Computed values

* Bi₃SbTe₆, sheet: PBE+D3(BJ) heat of formation -0.1 eV per atom
* VMn₂Hf in Fm3̄m: GGA-PBE magnetic moment 0.1 μ_B/atom